With PBE0-D3(BJ)//ωB97X-D3(BJ), we obtain for the gas-phase dissociative ionization e⁻ + i-C3F7CN → CF3CF(CF2)CN + F⁺ + 2 e⁻ (parent molecule: heptafluoroisobutyronitrile) a thermodynamic threshold (T = 0 K) of 22.54 eV.
With ωB97M-V//ωB97X-D3(BJ), we obtain for the gas-phase dissociative electron attachment e⁻ + HfCp2H → HfCpH + Cp⁻ (remark: not checked against measurements; a ground state's spin is unsure; spin-contaminated; a structure keeps a stray imaginary mode) a thermodynamic threshold (T = 0 K) of 3.08 eV.
Calculations on the gas-phase dissociative ionization e⁻ + GeF4(NCMe) → GeF4⁺ + MeCN + 2 e⁻ (NCMe: acetonitrile) with ωB97M-V//ωB97X-D3(BJ) (remark: not checked against measurements) yield a thermodynamic threshold (T = 0 K) of 15.02 eV.
Calculations on the dipolar dissociation (DD) channel e⁻ + ZrF4 → F⁻ + [ZrF3]⁺ + e⁻ (gas phase) with B2GP-PLYP-D3(BJ)//ωB97X-D3(BJ) (remark: not checked against measurements) yield a thermodynamic threshold (T = 0 K) of 11.29 eV.
With r2SCAN-D4//ωB97X-D3(BJ), we obtain for the gas-phase dissociative ionization e⁻ + AlMe2(O2CH) → AlMe2⁺ + O2CH + 2 e⁻ (remark: not checked against measurements) a thermodynamic threshold (T = 0 K) of 11.92 eV.
With PBE0-D3(BJ)//ωB97X-D3(BJ), we obtain for the gas-phase dissociative ionization e⁻ + VO(OMe)3 → VO(OMe)2 + OCH3⁺ (rearranged) + 2 e⁻ (remark: not checked against measurements) a thermodynamic threshold (T = 0 K) of 10.81 eV.
With B2GP-PLYP-D3(BJ)//ωB97X-D3(BJ), we obtain for the gas-phase dissociative electron attachment e⁻ + PCl2(SMe) → PCl(SMe) + Cl⁻ (remark: not checked against measurements) a thermodynamic threshold (T = 0 K) of -0.28 eV.
With r2SCAN-D4//ωB97X-D3(BJ), we obtain for dissociative ionization of gas-phase GeCl3(OH) by electron impact to give GeCl2(OH)⁺ + Cl + 2e⁻ (remark: not checked against measurements) a thermodynamic threshold (T = 0 K) of 12.13 eV.
Calculations on dissociative ionization of gas-phase CHCl by electron impact to give CCl⁺ + H + 2e⁻ with ωB97M-V//ωB97X-D3(BJ) (remark: a ground state's spin is unsure) yield a thermodynamic threshold (T = 0 K) of 12.16 eV.
With PBE0-D3(BJ)//ωB97X-D3(BJ), we obtain for the gas-phase dissociative electron attachment e⁻ + Ti(NEt2) → Ti + NEt2⁻ (remark: not checked against measurements; a ground state's spin is unsure) a thermodynamic threshold (T = 0 K) of 2.50 eV.
With B2GP-PLYP-D3(BJ)//ωB97X-D3(BJ), we obtain for the gas-phase reaction e + Cu(OH) → Cu⁺ + OH + 2e (remark: not checked against measurements) a thermodynamic threshold (T = 0 K) of 10.95 eV.
With CCSD(T)//ωB97X-D3(BJ), we obtain for the gas-phase dissociative ionization e⁻ + AsH2(vinyl) → AsH(vinyl) + H⁺ + 2 e⁻ (remark: not checked against measurements) a thermodynamic threshold (T = 0 K) of 16.57 eV.